First-principles data

[PBEsol on rescaled r2SCAN geometries] V2AlC (P63/mmc), B migration by the interstitial mechanism (remark: not checked against measurements): migration energy for three-dimensional diffusion excluding zero-point energy = 2.68 eV, migration energy Em for three-dimensional diffusion including r2SCAN ZPE = 2.73 eV